r2SCAN+rVV10 predicts that Cd2 F6 H4 N1 Rb1 (Pmn2₁) has a net magnetization of 0.00 μB/atom.